Simulation summary

HSE predicts that an yttrium substitutional on lanthanum (Y$_\text{La}$) in A-lanthanum sesquioxide (charge +1, spin 1/2, about C1 symmetry, nucleus: La with 7 O at 2.33 to 2.80 Å, 2.8 Å from the atom with the most spin) (remark: the isotropic part lacks core polarization) has a principal ¹³⁹La hyperfine value (smallest in size) of -13.0 MHz, a principal ¹³⁹La hyperfine value (middle in size) of -13.8 MHz and a principal ¹³⁹La hyperfine value (largest in size) of -15.8 MHz.